DFT results

In7N3As3Sb [Imm2, No. 44], -2.4% uniaxial strain along [001], other dimensions held by r2SCAN meta-GGA → average DOS within approximately ±0.4 eV of the Fermi level 0.114 states/eV per atom, energy relative to the unstrained structure 3.854 meV atom⁻¹, σ_uniaxial (tensile > 0) -2.237 GPa